Formula	Symmetry	System	Functional	Remark	Result
SnSSe	-	sheet, +6% biaxial strain in its plane	HSE06@PBE	doubtful	ionization potential 7.03 eV
WC-type NbN	P-6m2	-2.4% biaxial strain in the (10-10) plane, other dimensions held	PET-OMat-S (machine-learned potential)	-	energy relative to the unstrained cell 34.44 meV/atom; mean in-plane stress, positive in tension -21.98 GPa
Ge2OF5	C2/m	-	SevenNet-l3i5 (machine-learned potential)	without LO-TO splitting	highest zone-center phonon frequency 733 cm⁻¹
Ni3AuCu2Sn2	Pm	-	PBE	-	density of states within about 0.2 eV of the Fermi level 0.520 states/eV per atom